DFT results

We ran RPBE//rev-vdW-DF2 on a cyclopentadienyl (Cp) adlayer on Al/Sc-terminated Al₃Sc(111) (lateral cell area: 2.03 nm²) (remark: not checked against measurements; the surface itself rearranges; at best metastable in rev-vdW-DF2; a forced packing, past saturation) and found that its mean reaction energy per adsorbate for forming the adlayer from CH₄(g) and H₂(g), at 3.9 nm⁻² is 6.77 eV.
We ran r2SCAN meta-GGA on N on O's site in amorphous In-Ga-Zn oxide (In:Ga:Zn = 3:2:1) (charge -1, as a nitride ion, with N bonded to Ga at 1.86 Å, Ga at 1.89 Å, In at 2.08 Å) (remark: a learned potential made the glass) and found that its highest harmonic vibrational frequency of the defect atoms (host fixed) is 732 cm^-1 and its Bader charge on that N atom is -1.56 e.
We ran PBEsol on r2SCAN geometries on Sn_Co in cubic CoSi₂ (cobalt disilicide) (space group Fm3̄m) (chemical-potential range limited by precipitation of the pure elements or by vacancies forming spontaneously, without other compounds as competing phases) (remark: not checked against measurements) and found that its defect formation energy of dissolved Sn, Co-rich chemical potentials, bulk Sn reference is 4.06 eV and its defect formation energy of dissolved Sn, Si-rich chemical potentials, bulk Sn reference is 2.32 eV.
We ran DFT (PBEsol) on the (433) surface of Mo (space group Im-3m) (unreconstructed, vicinal to (211)) (remark: not checked against measurements) and found that its surface energy σ is 3.39 J/m². As measured, Mo (Im-3m) has a mean surface energy of 1.96 J/m² (at melting point).
We ran RPBE on rescaled r2SCAN geometries on Cᵢ in cubic RuAl (ruthenium aluminide) (space group Pm3̄m) (most favorable C site, 2 Al + 4 Ru coordination, μ_C = μ(diamond)) (remark: not checked against measurements) and found that its solution energy without ZPE correction is 1.18 eV.
We ran r2SCAN+rVV10 on a surface Hf atom (bonded to 6 O, and to Si of the adsorbate; 1.3 Å below the adsorbate-free surface's top heavy atom) beside reacted Si2H6 (split into SiH3 (on O) and SiH3 (on Hf)) on bare, unpassivated (1̄11) surface of the monoclinic polymorph of HfO₂ (adsorbed at an areal density of 0.76/nm²) (remark: other products may be lower) and found that its shortest Hf–O bond is 2.05 angstrom, its longest Hf–O bond length is 2.25 angstrom and its Hf–Si(ads) bond length is 2.86 angstrom.
When a 5-layer stack of BN in Ab Bc Cb Ba Ab stacking (stacking listed bottom to top, anions in uppercase) is calculated with r2SCAN+rVV10 (remark: not checked against measurements), the interlayer binding energy per van der Waals gap is 21.43 meV/Å^2, the electrostatic potential step Δφ across the slab (vacuum above minus below) is 245.4 mV and the 2D electric polarization along the upward surface normal is 2.173 pC/m.
We ran r2SCAN-D4/SMD//B3LYP-D4 on the aqueous reaction HF + H15FSi10 (SMILES F[Si]12[SiH2][SiH]3[SiH2][SiH]([SiH2][SiH]([SiH2]3)[SiH2]1)[SiH2]2) → H16F2Si10 (SMILES F[Si]1(F)[SiH2][SiH]2[SiH2][SiH]([SiH3])[SiH2][SiH]([SiH2]2)[SiH2]1) (undissociated molecules at 1 mol/L in pure water, no explicit solvent) (remark: checked against only a few measurements; the continuum hydrates HF too weakly) and found that its free-energy change ΔG from reactants to products at 25 °C is -85.0 kJ mol⁻¹.
We ran binary-encounter-Bethe (BEB) theory on Hartree-Fock orbitals with an ωB97M-V threshold on gaseous GeS2 (name: germanium disulfide) (remark: not checked against measurements) and found that its σ_ion (total, electron impact, 12 eV) is 0.709 Å², its σ_ion (total, electron impact, 15 eV) is 2.62 Å², its σ_ion (total, electron impact, 20 eV) is 5.33 Å², its σ_ion (total, electron impact, 30 eV) is 8.43 Å², its σ_ion (total, electron impact, 50 eV) is 10.3 Å² and its σ_ion (total, electron impact, 70 eV) is 10.3 Å².
When an O atom (bonded to 3 In; to 4 In without the defect; 2.15 Å from the defect) at interstitial H (charge -1; as a hydroxyl; nearest metals In at 2.7 Å, In at 2.9 Å, In at 2.9 Å, In at 3.0 Å and In at 3.2 Å) in amorphous form of In₂O₃ is calculated with HSE06 on r2SCAN geometries (remark: such values missed their lab check; a learned potential made the glass; the structure isn't a minimum in HSE06; it may ionize in a larger cell; metals trap two of the electrons, and in HSE06 such forms are almost never as stable as charge +1; includes a lasting rearrangement of the glass), the C_Q (e²qQ/h) of ¹⁷O is 4.19 MHz.
When an O atom (bonded to 4 In at 2.12 to 2.28 Å) in a-In-Zn-O (cation ratio In:Zn = 1:1) (quenched sample no. 4, free of defects) is calculated with LAK on r2SCAN geometries (remark: such values missed their lab check; a learned potential made the glass), the C_Q (e²qQ/h) of ¹⁷O is 1.31 MHz.
We ran r2SCAN meta-GGA on an O atom (bonded to 4 In; to 3 In without the defect; 2.40 Å from the defect) at an O vacancy holding one H (charge +1; as H on metal; the missing O was bonded to 2 In and 1 Zn; nearest metals In at 1.9 Å, In at 2.0 Å, In at 3.2 Å, Zn at 3.4 Å and In at 3.4 Å) in amorphous InGaZnO4 of low density (5.53 g/cm³) (remark: not checked against measurements; a learned potential made the glass; includes a lasting rearrangement of the glass; without the cell's charged background, about 0.2 eV higher per unit of positive charge; with the core hole its sign may differ) and found that its initial-state O 1s binding energy relative to the average for oxygen in the defect-free film is -0.10 eV and its change in the atom's initial-state O 1s binding energy on introducing the defect is 0.19 eV.
When a suspended (111)-oriented film, 2.97 nm in thickness, of cubic Nb (niobium) (space group Im3̄m) (thickness 31 ML, temperature 300 K, current direction [101̄]) is calculated with PBEsol + non-self-consistent spin-orbit coupling on rescaled r2SCAN geometries (remark: not checked against measurements; a slightly lower magnetic state may exist), the ballistic Landauer conductance per width is 27.9 G₀/nm, the ballistic conductance per unit area is 0.734 ×10¹⁵ S/m², the ballistic conductance per unit area relative to bulk is 0.384 and the (σ/τ)/(σ/τ)_bulk at equal constant τ is 0.181.
When polar orthorhombic (Pca21) HfO2 with Y on 6.25% of the cation sites and compensating vacancies on 1.56% of the O sites, with the dopants filling adjacent cation planes in turn, normal to the polar phase's c axis (stress-free, Hf30Y2O63 cell) is calculated with r2SCAN+rVV10, the mean static k value at fixed strain is 21.2, the εa at fixed strain (static, long axis) is 18.9, the κ along b (static, fixed strain) is 22.3 and the clamped static relative permittivity along the polar axis c is 22.4.
When a single Cu impurity atom in glassy SiO₂ with 1 OH group to 6 Si (charge q = +1, EF − E_VBM = Eg/2, mean of the per-cell minimum-energy sites) is calculated with r2SCAN+rVV10 on r2SCAN geometries (remark: not checked against measurements; the glass is a bond-switching model), the heat of solution relative to bulk Cu is 1.52 eV and the solution energy referenced to the isolated Cu atom is -2.61 eV.
When the reaction [C4H9O3P]H* + Ru(EtCp)(dmpd) → [C4H9O3P]Ru(EtCp)* + Hdmpd (Ru(EtCp)(dmpd) = (2,4-dimethylpentadienyl)(ethylcyclopentadienyl)ruthenium) at a full inhibitor layer of butylphosphonic acid (bound by BuPO3H2 + OH* → PC4H10O3* + H2O; 3.4 per nm²) on amorphous SiO₂ surface with an OH density of 4.1 nm⁻² (slab cell with a surface area of 1.45 nm²) is calculated with ωB97M-V//r2SCAN+rVV10 (remark: not checked against measurements; a higher saddle may lie on the way; an unconfirmed saddle; one patch of a glass that a learned potential made; the slab has a lower form), the saddle-point energy relative to the isolated reactants is 0.64 eV and the transition-state energy relative to the adsorbed state is 1.62 eV.